Crystal & Space group & Method & Result \\
\hline
AlZn₂CsS₄ & Ima2 & DFT (PBE) & net magnetization 0.00 Bohr magnetons per atom \\
SnGe₂O₆ & P4₂/mnm & DFT (r2SCAN) & B0 234 GPa \\
LaSc(BO3)2 & C2 & DFT (r2SCAN) & volumetric mass density 4.27 g/cm³; signed distance to the hull of all other phases (positive above) 49 meV/atom; atomization energy per atom 7.00 eV per atom \\
V₃Cr₂C₂H₄ & I4/mmm & DFT (PBE) & enthalpy of formation -0.22 eV per atom \\